Computed values

Si(CH3)(OH)2-OSi(OH)3 + H2O reaction (aqueous, H3PO4-assisted, Si-O cleavage, low-k OSG cluster model), direct reaction in 1 M etchant without forming an adduct, 3 extra explicit solvent waters / B3LYP-D4/C-PCM (remark: this method missed its lab check) / Gibbs free energy increase at 25 °C between the two points that define the ωB97M-V barrier 83.1 kJ mol⁻¹
Ge-Ge bond cleavage by F⁻ in the germanium cluster model Ge(OH)3-GeH3 in water, explicit solvation by 3 further H2O, 1 mol dm⁻³ etchant, by an associative mechanism / B3LYP-D4/C-PCM (remark: this method missed its lab check; ωB97M-V's barriers for Ge and SiGe are far above those from measured etch rates) / Gibbs free energy increase at 25 °C between the two points that define the ωB97M-V barrier 144.1 kJ mol⁻¹
Ge–O bond scission by HF in water for GeH2(GeH3)–OH (a cluster model of Ge), explicit solvation by 3 further H2O, 1 mol dm⁻³ etchant, by an associative mechanism / B3LYP-D4/C-PCM (remark: this method missed its lab check) / Gibbs free energy increase at 25 °C between the two points that define the ωB97M-V barrier 63.1 kJ mol⁻¹
the aqueous oxidation of the Ge-Si bond of Ge(GeH3)2(OH)-SiH3 (a cluster model of SiGe) by H2O2, 3 further explicit waters, etchant at 1 mol/L, multistep oxidation / B3LYP-D4/C-PCM (remark: this method missed its lab check; ωB97M-V's barriers for Ge and SiGe are far above those from measured etch rates) / Gibbs free energy increase at 25 °C between the two points that define the ωB97M-V barrier 80.2 kJ mol⁻¹
splitting of the B–O bond of B(OH)2-OSi(OH)3 (a molecular model of borosilicate glass) on reaction with HCl in water, with 3 extra water molecules treated explicitly, 1 mol L⁻¹ preassembled etchant, via an associative pathway / B3LYP-D4/C-PCM (remark: this method missed its lab check) / Gibbs free energy increase at 25 °C between the two points that define the ωB97M-V barrier 91.4 kJ mol⁻¹
aqueous cleavage of the Si-O bond of Si(CH3)3-OSi(OH)3 (a cluster model of a silylated oxide or low-k film) by H3PO4, direct reaction in 1 M etchant without forming an adduct, 3 extra explicit solvent waters / B3LYP-D4/C-PCM (remark: this method missed its lab check) / Gibbs free energy increase at 25 °C between the two points that define the ωB97M-V barrier 111.0 kJ mol⁻¹
cleavage of the Si–O bond by aqueous HF2⁻ in the Si(OSiH3)(OH)2-OSiH3 cluster model of SiO2, explicit solvation by 3 further H2O, 1 mol dm⁻³ etchant, by an associative mechanism / B3LYP-D4/C-PCM (remark: this method missed its lab check) / Gibbs free energy increase at 25 °C between the two points that define the ωB97M-V barrier 59.0 kJ mol⁻¹
Ge–Sn bond oxidation by peracetic acid in water (GeH3–SnH3 cluster model of GeSn), 3 extra explicit waters, c(etchant) = 1 mol/L, oxidation in one step / B3LYP-D4/C-PCM (remark: this method missed its lab check; B3LYP-D4 and ωB97M-V disagree, so the saddle may be misplaced) / Gibbs free energy increase at 25 °C between the two points that define the ωB97M-V barrier 105.2 kJ mol⁻¹
acid hydrolysis of the Si–N bond in the SiCN cluster model Si(CH3)(OH)2-NHSiH3 by aqueous H3O⁺, explicit solvation by 3 further H2O, 1 mol dm⁻³ etchant, by an associative mechanism / B3LYP-D4/C-PCM (remark: this method missed its lab check; ωB97M-V's Si-N barriers are far below those from measured etch rates) / Gibbs free energy increase at 25 °C between the two points that define the ωB97M-V barrier 51.9 kJ mol⁻¹
H3PO4-induced splitting of Hf(OH)2F-OHf(OH)3 (HfO2 model cluster) at its Hf–O bond under aqueous conditions, pathway with the entering group first bound to the metal, at 1 M etchant with 3 more explicit waters / B3LYP-D4/C-PCM (remark: this method missed its lab check; the metal has fewer neighbors than in many solids, so may react far more easily than its film; the metal may hold too few waters; ωB97M-V's barriers on metals are below measured ones; forms with a further bridge, which can be much lower, were left out) / Gibbs free energy increase at 25 °C between the two points that define the ωB97M-V barrier 54.2 kJ mol⁻¹
oxidative attack of HO2⁻ on the Ge–H bond of the germanium model cluster GeH(GeH3)2-H in water, 4 extra explicit waters, c(etchant) = 1 mol/L, oxidation in one step / B3LYP-D4/C-PCM (remark: this method missed its lab check; B3LYP-D4 and ωB97M-V disagree, so the saddle may be misplaced; ωB97M-V's barriers for Ge and SiGe are far above those from measured etch rates) / Gibbs free energy increase at 25 °C between the two points that define the ωB97M-V barrier 98.5 kJ mol⁻¹
aqueous germanium–hydrogen bond oxidation in the GeH2(SiH3)–H cluster model of SiGe with HO2⁻ as the oxidizing agent, 3 extra explicit waters, c(etchant) = 1 mol/L, oxidation in one step / B3LYP-D4/C-PCM (remark: this method missed its lab check; B3LYP-D4 and ωB97M-V disagree, so the saddle may be misplaced; ωB97M-V's barriers for Ge and SiGe are far above those from measured etch rates) / Gibbs free energy increase at 25 °C between the two points that define the ωB97M-V barrier 107.0 kJ mol⁻¹